## Cu3TaSeS3 (space group R3m)
PBE results
hole mass (harmonic mean over directions): 0.783 m_e
energy of mixing from Cu3TaS4 and Cu3TaSe4 in the P-43m structure: -2.489 meV/atom

## Tl4O3 (space group P21/m, #11)
LDA results
hole mass (harmonic mean over directions): 0.616 m_e

## Sn2AsBr (space group Pmn21, #31)
LDA results
remark: doubtful: the gap is so narrow that the bands may be inverted
hole mass (harmonic mean over directions): 0.322 m_e

## Ge5SiAsP5 (space group Cm, #8)
PBE+D3(BJ) results
hole mass (harmonic mean over directions): 0.272 m_e
shear modulus (Hill average): 35.48 GPa
Young's modulus (Hill average): 83.35 GPa
Poisson's ratio (Hill average): 0.174